Calculated properties

Task: estimate the DD-r2SCAN result for the zirconium–fluorine complex (Zr<sub>Al</sub>–F<sub>O</sub>) in alpha-aluminum oxide (space group R-3c) (in its lowest form at each charge) (remark: the spin is unsure; not checked against measurements).
Answer: P<sub>min</sub> (q = 0), lowest principal value of the elastic dipole tensor P<sub>ij</sub> (P > 0 for expansion) 16.9 eV, second-largest principal component of the elastic dipole tensor for charge state 0 (positive if the defect expands the lattice) 23.7 eV and largest principal value of the elastic dipole tensor in charge state 0 (positive for lattice expansion) 42.1 eV

Task: estimate the HSE06 result for the antimony–sulfur complex (Sb<sub>Ge</sub>–S<sub>Ge</sub>) in germanium (in its lowest form at each charge).
Answer: lowest eigenvalue of the elastic dipole tensor in charge state +1, with the Fermi level at the VBM (positive for lattice expansion) 1.3 eV, median eigenvalue of P<sub>ij</sub> for q = +1 and E<sub>F</sub> = E<sub>v</sub> (positive = lattice expansion) 1.3 eV and largest principal value of the elastic dipole tensor in charge state +1 with the Fermi level at the VBM (positive for lattice expansion) 13.3 eV

Q: What does HSE06 give for Ag on Ga's site in zinc-blende GaAs (space group F-43m) (in its lowest form at each charge)?
A: The P<sub>min</sub> (q = 0), lowest principal value of the elastic dipole tensor P<sub>ij</sub> (P > 0 for expansion) is 0.2 eV, the second-largest principal component of the elastic dipole tensor for charge state 0 (positive if the defect expands the lattice) is 0.2 eV and the largest principal value of the elastic dipole tensor in charge state 0 (positive for lattice expansion) is 7.4 eV.

Task: estimate the r2SCAN result for the magnesium–fluorine complex (Mg<sub>Ga</sub>–F<sub>N</sub>) in gallium(III) nitride (in its lowest form at each charge) (remark: not checked against measurements).
Answer: lowest eigenvalue of the elastic dipole tensor in charge state -1, with the Fermi level at the VBM (positive for lattice expansion) 0.7 eV, median eigenvalue of P<sub>ij</sub> for q = -1 and E<sub>F</sub> = E<sub>v</sub> (positive = lattice expansion) 9.2 eV and largest principal value of the elastic dipole tensor in charge state -1 with the Fermi level at the VBM (positive for lattice expansion) 16.1 eV

Q: What does DD-r2SCAN give for the zirconium–magnesium complex (Zr<sub>Al</sub>–Mg<sub>Al</sub>) in aluminum nitride (in its lowest form at each charge) (remark: not checked against measurements)?
A: The lowest eigenvalue of the elastic dipole tensor in charge state -1, with the Fermi level at the VBM (positive for lattice expansion) is 5.4 eV, the median eigenvalue of P<sub>ij</sub> for q = -1 and E<sub>F</sub> = E<sub>v</sub> (positive = lattice expansion) is 27.3 eV and the largest principal value of the elastic dipole tensor in charge state -1 with the Fermi level at the VBM (positive for lattice expansion) is 29.2 eV.

Q: What does r2SCAN give for the fluorine–sulfur complex (F<sub>i</sub>–S<sub>O</sub>) in baddeleyite-type hafnia (in its lowest form at each charge) (remark: not checked against measurements)?
A: The lowest eigenvalue of the elastic dipole tensor in charge state +1, with the Fermi level at the VBM (positive for lattice expansion) is 9.5 eV, the median eigenvalue of P<sub>ij</sub> for q = +1 and E<sub>F</sub> = E<sub>v</sub> (positive = lattice expansion) is 20.2 eV and the largest principal value of the elastic dipole tensor in charge state +1 with the Fermi level at the VBM (positive for lattice expansion) is 25.4 eV.

Q: What does r2SCAN give for the vacancy–boron complex (V<sub>Si</sub>–B<sub>Si</sub>) in 4H-silicon carbide (in its lowest form at each charge) (remark: the spin is unsure; not checked against measurements)?
A: The lowest eigenvalue of the elastic dipole tensor in charge state -1, with the Fermi level at the VBM (positive for lattice expansion) is -9.2 eV, the median eigenvalue of P<sub>ij</sub> for q = -1 and E<sub>F</sub> = E<sub>v</sub> (positive = lattice expansion) is -2.5 eV and the largest principal value of the elastic dipole tensor in charge state -1 with the Fermi level at the VBM (positive for lattice expansion) is -1.5 eV.

Task: estimate the DD-r2SCAN result for the yttrium–yttrium complex (Y<sub>Zr</sub>–Y<sub>Hf</sub>) in HZO (space group Pc) (an ordered alloy, in its lowest form at each charge) (remark: the pair may not be bound; not checked against measurements).
Answer: lowest eigenvalue of the elastic dipole tensor in charge state -2, with the Fermi level at the VBM (positive for lattice expansion) 14.2 eV, median eigenvalue of P<sub>ij</sub> for q = -2 and E<sub>F</sub> = E<sub>v</sub> (positive = lattice expansion) 21.0 eV and largest principal value of the elastic dipole tensor in charge state -2 with the Fermi level at the VBM (positive for lattice expansion) 28.2 eV

Task: estimate the DD-r2SCAN result for the potassium–carbon complex (K<sub>i</sub>–C<sub>Si</sub>) in α-quartz silicon dioxide (space group P3<sub>2</sub>21) (in its lowest form at each charge) (remark: the supercell may bias an open shell's anisotropy; not checked against measurements).
Answer: P<sub>min</sub> (q = 0), lowest principal value of the elastic dipole tensor P<sub>ij</sub> (P > 0 for expansion) -4.3 eV, second-largest principal component of the elastic dipole tensor for charge state 0 (positive if the defect expands the lattice) 7.0 eV and largest principal value of the elastic dipole tensor in charge state 0 (positive for lattice expansion) 17.1 eV

Task: estimate the DD-r2SCAN result for the selenium–sulfur complex (Se<sub>Si</sub>–S<sub>Si</sub>) in silicon (in its lowest form at each charge).
Answer: lowest eigenvalue of the elastic dipole tensor in charge state +2, with the Fermi level at the VBM (positive for lattice expansion) -2.1 eV, median eigenvalue of P<sub>ij</sub> for q = +2 and E<sub>F</sub> = E<sub>v</sub> (positive = lattice expansion) -2.1 eV and largest principal value of the elastic dipole tensor in charge state +2 with the Fermi level at the VBM (positive for lattice expansion) 15.9 eV

Q: What does r2SCAN give for the nitrogen–nitrogen complex (N<sub>O</sub>–N<sub>O</sub>) in monoclinic zirconium dioxide (space group P2<sub>1</sub>/c) (in its lowest form at each charge) (remark: not checked against measurements)?
A: The lowest eigenvalue of the elastic dipole tensor in charge state +4, with the Fermi level at the VBM (positive for lattice expansion) is 1.5 eV, the median eigenvalue of P<sub>ij</sub> for q = +4 and E<sub>F</sub> = E<sub>v</sub> (positive = lattice expansion) is 11.8 eV and the largest principal value of the elastic dipole tensor in charge state +4 with the Fermi level at the VBM (positive for lattice expansion) is 17.4 eV.